1. rutile SnO2, F-for-O substitution complexed with a Sn vacancy (FO–VSn), charge -2, spin 1/2, about C1 symmetry, nucleus: Sn with 6 O at 2.06 to 2.08 Å, 3.57 Å from the atom with the most spin: r2SCAN on HSE06 geometries (remark: the isotropic part lacks core polarization) isotropic component of the tin-119 hyperfine tensor 35.1 MHz, anisotropic part (A∥ − a)/2 of the ¹¹⁹Sn hyperfine interaction -1.01 MHz